Calculated properties

amorphous HfO2 with 6.7 OH per 100 Å² of surface, reaction SiMe3(NHSiMe3) → SiMe3* + NHSiMe3* (with one of the surface's OH pulled off it and onto the Si, so that the unit has no bond to the surface; SiMe3(NHSiMe3) = hexamethyldisilazane), 1.19 nm² periodic slab model by ωB97M-V//r2SCAN+rVV10 (remark: not checked against measurements; a product has no bond to the surface, and might desorb; one patch of a glass that a learned potential made) => reaction energy before product desorption, relative to the separated reactants -0.88 eV
Si0.5Ge0.5(100), with OH on each dimer's Si and H on its Ge, on alternate sides of the row, reaction O-[C3H9Si]* + Hf(NMe2)4 → O-Hf(NMe2)3* + [C3H9Si]NMe2 (Hf(NMe2)4 = tetrakis(dimethylamido)hafnium) at a full inhibitor layer of (dimethylamino)trimethylsilane (bound by SiMe3(NMe2) + H* → SiC3H9* + C2H7N; 3.3 per nm²), 1.22 nm² cell, gas at 10 Pa by transition-state theory on r2SCAN+rVV10 (remark: not checked against measurements; from a constrained structure, not a true saddle; one random arrangement of the alloy; with estimated vibrations) => Arrhenius activation energy of the reaction from the adsorbed state at 250 °C 3.24 eV, log10 of the pre-exponential factor for the reaction from the adsorbed state in s⁻¹ at 250 °C 8.8, log10[k(250 °C)/s⁻¹] for the adsorbed precursor state reacting -22.4, log10 of the fraction of impinging molecules that react at 250 °C -36.7
model of the native oxide film on cobalt, wurtzite CoO(0001) with bridging OH at a surface density of 5.7 nm⁻², reaction O-H* + HfCl4 → O-HfCl3* + HCl at a full inhibitor layer of butylphosphonic acid (bound by BuPO3H2 → PC4H10O3* + H*; 2.8 per nm²), less one molecule per cell,, A = 1.40 nm², P = 10 Pa by transition-state theory on optB88-vdW//r2SCAN+rVV10 (remark: not checked against measurements; from a constrained structure, not a true saddle; this method nearly closes the oxide's gap; with estimated vibrations) => Arrhenius activation energy of the reaction from the adsorbed state at 250 °C 1.44 eV, log10[k(250 °C)/s⁻¹] for the adsorbed precursor state reacting -0.8, log10 of the fraction of impinging molecules that react at 250 °C 0.0
bare copper(110), MoO2Cl2 adsorbed on a full inhibitor layer of aniline (bound by aniline → C6H6N* + ½ H2; 3.7 per nm²), less one molecule per cell,, 1.08 nm² periodic slab model by optB88-vdW//r2SCAN+rVV10 (remark: not checked against measurements) => E_ads of the molecule (negative = bound) -2.28 eV
clean (100) surface of TiN, reaction [CH3O]* + Mo(CO)6 → [CH3O]Mo(CO)5* + CO at a full inhibitor layer of trimethoxy(propyl)silane (bound by Si(nPr)(OMe)3 → SiC5H13O2* + CH3O*; 1.7 per nm²), A = 1.78 nm², P = 10 Pa by transition-state theory on optB88-vdW//r2SCAN+rVV10 (remark: not checked against measurements; an unconfirmed saddle; the separated products may be too high; with estimated vibrations) => log10 of the net rate per site in s⁻¹ at 150 °C, for this reaction in the absence of competing ones -7.2, log10 of the net rate per site in s⁻¹ at 250 °C, for this reaction in the absence of competing ones -6.2, log10 of the net rate per site in s⁻¹ at 350 °C, for this reaction in the absence of competing ones -5.5
Si(100)-(2×1), with one NH2 and one H on each dimer, and every NH2 on the same side of the row, reaction [C4H9S]* + Ru(tmm)(CO)3 → [C4H9S]Ru(tmm)(CO)2* + CO (Ru(tmm)(CO)3 = tricarbonyl(trimethylenemethane)ruthenium) at a full inhibitor layer of butanethiol (bound by BuSH + NH2* → C4H9S* + NH3; 3.4 per nm²), less one molecule per cell,, 1.18 nm² cell by optB88-vdW//r2SCAN+rVV10 (remark: not checked against measurements) => reaction energy before product desorption, relative to the separated reactants 0.64 eV
amorphous SiO2 with 4.1 OH per 100 Å² of surface, reaction O-H* + Ru(tmm)(CO)3 → O-Ru(CO)3(tmm·H)* (Ru(tmm)(CO)3 = tricarbonyl(trimethylenemethane)ruthenium) at a full inhibitor layer of phenylphosphonic acid (bound by PhPO3H2 + OH* → PC6H6O3* + H2O; 3.4 per nm²), less one molecule per cell,, A = 1.45 nm², P = 10 Pa by transition-state theory on rev-vdW-DF2//r2SCAN+rVV10 (remark: not checked against measurements; one patch of a glass that a learned potential made; the slab has a lower form; with estimated vibrations) => log10[k(250 °C)/s⁻¹] for the adsorbed precursor state reacting -3.3
bare C54-TiSi2(001), reaction C4H12NSi* → CH3* + C3H9NSi* at a full inhibitor layer of bis(dimethylamino)dimethylsilane (bound by SiMe2(NMe2)2 → SiC4H12N* + C2H6N*; 1.3 per nm²), 1.57 nm² cell by transition-state theory on optB88-vdW//r2SCAN+rVV10 (remark: r2SCAN+rVV10 missed its lab check on layers' densities and losses; the slab has a lower form; with estimated vibrations) => Arrhenius activation energy of the forward reaction at 250 °C 1.03 eV, log10 of the forward rate constant in s⁻¹ at 250 °C 2.9, log10 of the gross forward rate per site in s⁻¹ at 250 °C, not corrected for the reverse reaction 2.9
bare Ru(0001), reaction [C5H6O2]H* + Ru(acac)2(CO)2 → [C5H6O2]Ru(acac)(CO)2* + Hacac (Ru(acac)2(CO)2 = bis(acetylacetonato)dicarbonylruthenium) at a full inhibitor layer of acetylacetone (enol) (bound by Hacac → C5H7O2* + ½ H2; 2.5 per nm²), 1.57 nm² cell by r2SCAN+rVV10 (remark: an unconfirmed saddle) => shorter of the two H-O distances involved in the reaction at the transition state 0.97 Å, longer reacting H–O bond distance at the saddle point 2.31 Å, d(Ru–O)_TS, shortest of 3 reacting pairs 2.15 Å, transition-state Ru···O separation, maximum of 3 reacting pairs 2.71 Å
bare W(110), reaction SiH3(NSi2H6) → SiH2(NSi2H6)* + H* at a full inhibitor layer of aniline (bound by aniline → C6H6N* + ½ H2; 2.7 per nm²), 1.48 nm² cell by optB88-vdW//r2SCAN+rVV10 (remark: not checked against measurements; the inhibitors move aside, over an unknown barrier) => reaction energy before product desorption, relative to the separated reactants -2.04 eV
bare Cu(110) versus amorphous HfO2 with 6.7 OH per nm², initial uptake of MoO2Cl2 with no inhibitor, precursor at 10 Pa by transition-state theory on optB88-vdW//r2SCAN+rVV10 (no better than guessing on published processes) (remark: r2SCAN+rVV10 missed its lab check on sticking probabilities; first steps on ideal surfaces, not a film's selectivity; one patch of a glass that a learned potential made; the limits are for a further step that takes 1 s or no time; this approach missed its lab check on selectivity; uptake on Cu(110) may be too high) => lower estimate of log10 of the relative uptake rate, Cu(110) vs. HfO2, at T = 400 °C -1.7, lower estimate of log10 of the relative uptake rate, Cu(110) vs. HfO2, at T = 550 °C -4.5, upper estimate of log10 of the uptake rate on Cu(110) relative to HfO2 at 400 °C 0.0, upper estimate of log10 of the uptake rate on Cu(110) relative to HfO2 at 550 °C 0.1
disordered RuO2 layer on Ru(0001), with 3.8 OH per nm² (a model of ruthenium's native oxide), reaction Ru(EtCp)2 → C14H17Ru* + H* (by C-H scission, on the surface's metal atoms; Ru(EtCp)2 = bis(ethylcyclopentadienyl)ruthenium) at a full inhibitor layer of aniline (bound by aniline + OH* → C6H6N* + H2O; 3.8 per nm²), less one molecule per cell,, 1.57 nm² periodic slab model by rev-vdW-DF2//r2SCAN+rVV10 (remark: not checked against measurements; its electronic state is in doubt; one patch of a glass that a learned potential made; other bonds change too; the inhibitors move aside, over an unknown barrier) => transition-state level, with the zero of energy at the separated reactants 0.10 eV, Ea from the adsorbed state 1.22 eV, shift of the transition-state energy by the inhibitor, inhibited less uninhibited surface, each at its best site 0.30 eV, reaction energy before product desorption, relative to the separated reactants -0.44 eV
4H-SiC(0001), with one OH on each top Si atom, reaction Ru(dmbd)(CO)3 → Ru(dmbd)(CO)2* + CO (Ru(dmbd)(CO)3 = tricarbonyl(2,3-dimethylbutadiene)ruthenium), 0.98 nm² cell, gas at 10 Pa by transition-state theory on rev-vdW-DF2//r2SCAN+rVV10 (remark: this method missed its lab check on sticking probabilities; from a constrained structure, not a true saddle; on the hexagonally stacked one of this polytype's two terraces; with estimated vibrations) => log10 of the net rate per site in s⁻¹ at 150 °C, for this reaction in the absence of competing ones -22.4, log10 of the net rate per site in s⁻¹ at 250 °C, for this reaction in the absence of competing ones -18.8, log10 of the net rate per site in s⁻¹ at 350 °C, for this reaction in the absence of competing ones -16.2, log10 of the net rate per site in s⁻¹ at 450 °C, for this reaction in the absence of competing ones -14.3
bare Mo(110), reaction C4H9S* + H2 → BuSH + H* at a full inhibitor layer of butanethiol (bound by BuSH → C4H9S* + ½ H2; 5.9 per nm²), 1.54 nm² cell by r2SCAN+rVV10 => Bader charge on the reacting S atom in the transition state -0.47 e
a-Al2O3 with 7.2 F/nm², bis(ethylbenzene)molybdenum adsorbed, A = 2.22 nm², P = 10 Pa by transition-state theory on optB88-vdW//r2SCAN+rVV10 (remark: not checked against measurements; a structure isn't fully relaxed; one patch of a glass that a learned potential made; the slab has a lower form) => log10(equilibrium coverage) of the molecularly adsorbed species at 250 °C, as a fraction of sites and with reactions neglected -1.7
bare Co(0001), reaction C2H5O* + H2O → EtOH + OH* at a full inhibitor layer of ethanol (bound by EtOH → C2H5O* + ½ H2; 5.4 per nm²), 1.47 nm² cell by optB88-vdW//r2SCAN+rVV10 (remark: r2SCAN+rVV10 missed its lab check on layers' densities and losses; includes a rearrangement of the surface; the top comes before the co-reactant splits) => Ea from the adsorbed state 0.17 eV
hydroxylated hexagonal La2O3(0001) slab with a surface OH concentration of 10.0 nm⁻², bis(ethylcyclopentadienyl)ruthenium adsorbed on a full inhibitor layer of butanethiol (bound by BuSH + OH* → C4H9S* + H2O; 5.8 per nm²), 1.20 nm² periodic slab model by transition-state theory on r2SCAN+rVV10 (remark: not checked against measurements; crowded by its periodic images; the slab has a lower form; the surface has many forms, and lower ones may exist; with estimated vibrations) => log10 of the rate constant for non-dissociative desorption in s⁻¹ at 150 °C 12.6
hydroxylated wurtzite ZnO(0001), with 5.6 bridging OH per nm², reaction [C6H6N]* + MoCl5 → Cl* + [C6H6N]MoCl4 at a full inhibitor layer of aniline (bound by aniline + OH* → C6H6N* + H2O; 4.9 per nm²), less one molecule per cell,, 1.44 nm² cell by optB88-vdW//r2SCAN+rVV10 (remark: not checked against measurements; from a constrained structure, not a true saddle; the polar slab has an unscreened field; the reference layer relaxed to a lower form) => transition-state level, with the zero of energy at the separated reactants 0.59 eV
amorphous WO3 with an OH density of 4.1 nm⁻², as a model of native W oxide, reaction O-[C5H13O2Si]* + HfCl4 → O-HfCl3* + [C5H13O2Si]Cl at a full inhibitor layer of trimethoxy(propyl)silane (bound by Si(nPr)(OMe)3 + H* → SiC5H13O2* + CH4O; 2.0 per nm²), less one molecule per cell,, A = 1.46 nm², P = 10 Pa by transition-state theory on ωB97M-V//r2SCAN+rVV10 (remark: not checked against measurements; a higher saddle may lie on the way; an unconfirmed saddle; one patch of a glass that a learned potential made; the by-product is still bonded; with estimated vibrations) => log10 of the net rate per site in s⁻¹ at 150 °C, for this reaction in the absence of competing ones -17.5, log10 of the net rate per site in s⁻¹ at 250 °C, for this reaction in the absence of competing ones -11.7, log10 of the net rate per site in s⁻¹ at 350 °C, for this reaction in the absence of competing ones -7.9
model native oxide of Mo: a-MoO3, 4.1 OH nm⁻², bis(ethylbenzene)molybdenum adsorbed, 1.46 nm² periodic slab model by r2SCAN+rVV10 (remark: one patch of a glass that a learned potential made) => nearest-neighbour distance from the molecule's Mo to surface O 2.09 Å, maximum relative elongation of the molecule's Mo–C bonds on adsorption 5 %, net QTAIM (Bader) charge of the adsorbed species 1.73 e
amorphous Si3N4 with 4.3 NH2 and 4.3 NH per nm², reaction N-H* + SiCl4 → N-SiCl3* + HCl, 1.16 nm² cell, gas at 10 Pa by transition-state theory on optB88-vdW//r2SCAN+rVV10 (remark: r2SCAN+rVV10 missed its lab check on sticking probabilities; a lower path may exist; an adduct forms first, over the path's highest saddle; its edge-sharing tetrahedra may be unusually reactive; one patch of a glass that a learned potential made; the slab has a lower form) => log10 of the fraction of impinging molecules that react at 250 °C -1.7